Within r2SCAN, Sc4HfIn5 [No. 123] is found to have a density of states at the Fermi level of 0.50 per eV per atom.

Within r2SCAN, LaMnSi [No. 129] is found to have an unscreened Drude ħω_p of 1.31 eV, a lowest unscreened intraband plasma energy over electric-field directions of 1.09 eV, a lowest plasmon energy ħω_pl of 14.04 eV, an absorptance averaged over the solar spectrum in the opaque limit of 51 %, a T_vis of a 10 nm film of 25 % and a spectral width of the indefinite-permittivity range of 0.00 eV.

Within r2SCAN, Sc4GaGeO [Cmcm] is found to have a minimum scandium–oxygen bond distance d_min of 2.09 angstrom, a minimum scandium–gallium bond distance d_min of 2.81 angstrom and a minimum scandium–germanium bond distance d_min of 2.81 angstrom.

Within r2SCAN, Ba2Sn2Ge [No. 12] is found to have a mean Ba Bader volume of 31.1 Å3, a mean Sn Bader volume of 39.9 Å3 and a mean Ge Bader volume of 29.5 Å3.

Within r2SCAN, FrAgF5 [No. 71] is found to have an electron density-of-states effective mass of 2.3 mₑ, a CB effective density of states at 300 K of 8.8e+19 cm⁻³, a gap to the next-higher conduction band in the same spin channel of 1.17 eV, a hole effective mass mh* of 0.13 mₑ, a m*_DOS,h of 2.3 mₑ and a valence band effective density of states Nv at 300 K of 8.6e+19 cm⁻³.

Cs2AgTaS4 [No. 70] was studied in r2SCAN+rVV10, where its magnitude of the S quadrupole coupling constant equals 7.74 MHz and its highest zero-field quadrupole resonance frequency of the S nuclei equals 3.92 MHz.

Mo12Al3Si [No. 47] was studied in r2SCAN, where its ΔEf equals -0.3 eV/atom.

Within r2SCAN with spin–orbit coupling, Rb2K3TlBr6 [No. 12] is found to have a valence-band spin splitting Δv of 0.00 meV, a valence-band spin-splitting strength αv of 0.00 eV Å, a conduction band spin-splitting energy of 0.00 meV and a spin-splitting coefficient αCB of 0.00 eV Å.